Simulation summary

amorphous As2Se3, reaction As-Se + NH3 → As-NH2 + H-Se of one molecule with one As-Se bond, at one 2.5 Å bond picked as typical, with the attacked As bonded to 3 Se, and the leaving Se to 2 As at an angle of 88° to the bond, at the transition state | r2SCAN+rVV10 (remark: a learned potential made the glass; the attacked bond doesn't fully break) | Bader charge of the attacked As 0.93 e | Bader charge of the leaving Se -0.34 e | Bader charge of the molecule's N -1.28 e | Bader charge of the transferred H 0.19 e